Calculations on a neutral Ru vacancy (VRu) (11-fold site) in ZrRu₆P₄ [P6̄m2, hexagonal] (33-site supercell) with rev-vdW-DF2 yield an electronic density of states near the Fermi level (within about 0.4 eV) of 0.437 states/eV per atom.
Calculations on CaSn2BiSb [P21/m] with BEEF-vdW yield an electronic density of states near the Fermi level (within about 0.4 eV) of 0.449 states/eV per atom.
Calculations on EuS₂ [Immm, orthorhombic] with GGA-PBEsol yield a formation enthalpy of -1.51 eV/atom.
With HSE, we obtain for a (100) film of CuBiO3 (about 10 Å thick (on the ordered crystal's own axes), with As for the outermost Bi) an EA of 6.60 eV.